Compound & Space group & Theory & Result \\
\hline
triclinic C$_{24}$H$_{24}$Cl$_2$CuN$_8$O$_{10}$ & P-1 & r²SCAN+rVV10 & magnetic moment on the copper atom 0.66 μ_B \\
C15H13Cl3EuN3O & P-1 & r²SCAN+rVV10 & magnetic moment on the europium atom 6.06 μ_B \\
triclinic WNa$_2$CsBr$_8$ & #2 & r²SCAN+U+rVV10 & magnetic moment on the tungsten atom 0.79 μ_B \\
tetragonal ZnNi$_2$O$_4$ & I4$_1$/a & r²SCAN+U & magnetic moment on the nickel atom 1.00 μ_B \\
monoclinic Rb$_3$CeNp$_2$S$_6$ & C2/m & r²SCAN+rVV10 & magnetic moment on the cerium atom 1.04 μ_B; magnetic moment on the neptunium atom 3.64 μ_B \\
BaSr & Cmmm & DFT-r2SCAN & magnetic moment on the barium atom 0.03 μ_B \\
monoclinic Am$_2$AuP$_2$O & C2/m & DFT-r2SCAN & magnetic moment on the gold atom -0.04 μ_B; magnetic moment on the oxygen atom -0.13 μ_B \\
tetragonal Fe$_{10}$GaAl$_5$ & I422 & DFT-r2SCAN & magnetic moment on the gallium atom -0.07 μ_B \\
Rb2Co2NpS4 & C2/m & DFT-r2SCAN & magnetic moment on the cobalt atom 2.08 μ_B; magnetic moment on the neptunium atom -3.44 μ_B \\
monoclinic LiEuB$_3$S$_6$ & Cc & DFT-r2SCAN & magnetic moment on the europium atom 6.85 μ_B \\
Ti3Mn2Co & P4/mmm & DFT-r2SCAN & magnetic moment on the manganese atom 1.35 μ_B; magnetic moment on the cobalt atom -1.02 μ_B \\
Na2CaNpO4 & P2/m & DFT-r2SCAN & magnetic moment on the neptunium atom 2.56 μ_B \\